First-principles data

Compound	System	Functional	Remark	Shortest bond length Co-Si [Å]	Longest bond length Co-Si [Å]	Bond length Co-Cl (to the adsorbate) [Å]
clean Si-Co-Si trilayer-terminated CoSi2(111)	surface Co atom (bonded to 7 Si, and to Cl of the adsorbate; 0.5 Å below the adsorbate-free surface's top heavy atom) beside reacted SiH3Cl (split into SiH3 (on Co and Si) and Cl (on Co and Si)), coverage = 0.91/nm2	r2SCAN+rVV10	other products may be lower	2.28	2.38	2.38